compound, space group, case, functional, remark, result
GaAl5P6, "P-4m2, #115", "V_P^{0} center (site 2 of 3), 48-atom cell", AM05, -, calculated gap between filled and empty levels 0.000 eV
Mn5Si3-type Zr5Si3, P63/mcm, "Cr substituting for Zr (8-fold site), 10% Cr", DFT-PBEsol, -, density of states within about 0.4 eV of the Fermi level 0.564 states/eV per atom
Pt5In2, Cccm, -, DFT (r2SCAN), -, volume 17 Å³ per atom
Co2PdAl3, "P4/mmm, #123", "(110) surface plane, 7.9 Å film", SevenNet-l3i5 (machine-learned potential), -, surface energy 1.5 J/m²
KBa2BiO5, "Immm, #71", "P_O center (next to 1 Bi), 1 in 20", r²SCAN+D3(BJ)-ATM, -, net spin moment of the cell 1 μB; largest spin moment on one atom 0.530 μB
Y3PS2, "P-3m1, #164", "(10-10) surface plane, 13.5 Å film", MS-PBEl, doubtful: it includes the strain energy of another functional's geometry, surface energy 1.1 J/m²
cesium dibromoiodate(I) (CsIBr2), "R-3m, #166", -, DFT (r2SCAN), -, electron effective mass 0.88 electron masses
Nb2FeB2, "P4/mbm, #127", "Pt_Fe center, 1 in 6", MACE-MPA-0 (machine-learned potential), -, substitution energy -0.5 eV
Zr2CoSi, Pmc21, "(010) surface, 5.3 Å film", hybrid DFT (HSE06), -, density of states within about 0.2 eV of the Fermi level 0.646 states/eV per atom
TaCo6Al5, Cmmm, -, EAM (force field), -, lowest optical phonon at the zone centre (negative if imaginary) -48.73 cm⁻¹
MnGa3, "P42/mnm, #136", "(100) surface plane, 9.2 Å film", DFT-PBEsol, doubtful, density of states within about 0.2 eV of the Fermi level 0.488 states/eV per atom; spin polarisation near the Fermi level -9.91 %; largest spin moment on one atom 2.703 μB
VCr2Mn3, "P4/mmm, #123", "W_Cr center, 1 in 8", hybrid DFT (HSE06), -, density of states within about 0.4 eV of the Fermi level 0.781 states/eV per atom
CsNa2As, "Pmmn, #59", "Cd_Na center, 1 in 16", DFT (r2SCAN), doubtful, lattice constant b 6.973 Å
Te2As2S, "R-3m, #166", "free-standing 2D crystal, 2 layers", HSE12s, doubtful, hole mass (harmonic mean over directions) 0.265 m_e
ordered In0.2Ga0.2Al0.6P, "Cm, #8", "V_P^{0} center (site 4 of 5), 30-atom cell, from the pure elements", DFT-PBEsol, -, formation energy 4.0 eV
VWCr2, Fm-3m, -, OFR2, -, density of states within about 0.4 eV of the Fermi level 0.602 states/eV per atom